trigonal BiSnIn₂Au (P3m1) by LDA => atomic volume 26 Å³ per atom
tetragonal Cd₄SSe₂Te (P4/mmm), P = 4.5 GPa by OFR2 => atomic volume 22 Å³ per atom
tetragonal Cu₄W (I4/m) by r²SCAN => atomic volume 12 Å³ per atom
FeAlSn (I4mm) by r²SCAN => atomic volume 15 Å³ per atom